Simulation summary

At the r2SCAN on HSE06 geometries level, the complex formed by Y on the Al site and Zn on the Al site in alpha-aluminum(III) oxide (R3̄c) (charge +2, spin 3/2, about C1 symmetry, nucleus: O with 3 Al at 1.87 to 2.01 Å, 4.75 Å from the atom with the most spin) (remark: the ground state is unsure) shows a quadrupole coupling eQVzz/h of ¹⁷O of -9.27 MHz and a net spin on the atom (in its Voronoi cell) of 0.566 electrons.
According to r2SCAN on HSE06 geometries, Sc on Zr's site next to Y on Zr's site in monoclinic ZrO2 (P21/c) (charge -1, spin 1/2, about C1 symmetry, nucleus: O with 1 Sc at 2.15 Å, 1 Zr at 2.18 Å and 1 Y at 2.36 Å, with the most spin) (remark: this charge is never the stable one) has a quadrupole coupling eQVzz/h of ¹⁷O of -13.6 MHz and a net spin on the atom (in its Voronoi cell) of 0.754 electrons.